PBEsol predicts that ScFeGe (space group #139) has a lattice constant a of 3.877 Å, a lattice constant c of 12.49 Å, a density of 6.138 g/cm³, a mean distance to the nearest neighbour of 2.506 Å and a shortest distance between two atoms of 2.426 Å.
r2SCAN predicts that a Fe-for-Pd substitution (site 2 of 3) in vysotskite (palladium sulfide) (1 of 16 replaced) has a lattice constant a of 6.456 Å, a lattice constant c of 6.643 Å and a change in volume per atom of -0.446 %.
r2SCAN gives Ba2LuWO6 (space group Fm-3m) a lattice constant a of 8.325 Å.
PBEsol predicts that a vanadium-for-Ti substitution in Ti4Ir7Si6 (space group #229) (1 of 8 replaced) has a lattice constant a of 7.844 Å, a mean distance from the doped site to its 12 nearest neighbours of 2.782 Å and a change in volume per atom of -0.206 %.
r2SCAN gives an As-for-S substitution (site 4 of 4) in a sheet of ordered W0.2Mo0.8S0.8Se1.2 (x_As = 25%) a lattice constant a of 3.274 Å, a lattice constant b of 28.12 Å, a height between the outermost atoms of 3.536 Å, a mean distance from the doped site to its 3 nearest neighbours of 2.570 Å and a change in area per atom of -0.036 %.
r2SCAN gives WPt2 (space group C2/m) a lattice constant a of 4.837 Å, a lattice constant b of 8.306 Å, a lattice constant c of 2.776 Å, a density of 20.87 g/cm³, a mean distance to the nearest neighbour of 2.731 Å and a mean distance from W to its 12 nearest neighbours of 2.777 Å.
r2SCAN gives a Cu-for-Ag substitution in NbAgIn2 (space group #123) (1 of 8 replaced) a lattice constant a of 4.357 Å, a lattice constant c of 4.042 Å, a mean distance from the doped site to its 12 nearest neighbours of 2.975 Å and a change in volume per atom of -0.847 %.
r2SCAN gives an Al-for-Ti substitution in CaTi2O4 (space group #63) (1 of 12 replaced) a lattice constant a of 3.070 Å, a lattice constant b of 9.670 Å, a lattice constant c of 9.980 Å, a mean distance from the doped site to its 6 nearest neighbours of 1.951 Å and a change in volume per atom of -0.920 %.
r2SCAN gives ordered GaP0.75As0.25 (space group #6) a lattice constant a of 6.726 Å, a lattice constant b of 3.881 Å and a lattice constant c of 6.813 Å.
r2SCAN predicts that C substituting for P in GaB4P4Sb (space group I-4) (1 in 16) has a lattice constant a of 7.600 Å, a lattice constant c of 4.826 Å, a mean distance from the doped site to its 3 nearest neighbours of 1.684 Å and a change in volume per atom of -2.362 %.
r2SCAN gives an Al-for-Ge substitution in TiGeO4 (space group #65) (1 of 4 replaced) a lattice constant a of 6.385 Å, a lattice constant b of 6.397 Å, a lattice constant c of 2.898 Å, a mean distance from the doped site to its 6 nearest neighbours of 1.913 Å and a change in volume per atom of -0.218 %.
r2SCAN gives a P-for-C substitution (next to 3 Ta and 3 Ti) in TaTi2C3 (space group #164) (1 of 12 replaced) a lattice constant a of 3.140 Å, a lattice constant c of 7.664 Å, a mean distance from the doped site to its 6 nearest neighbours of 2.363 Å and a change in volume per atom of 4.029 %.